Calculated properties

PBE+U run on lead cobalt tantalum oxide (Pb3CoTa2O9) in Cmm2 finished: formation energy = -2.32 eV atom⁻¹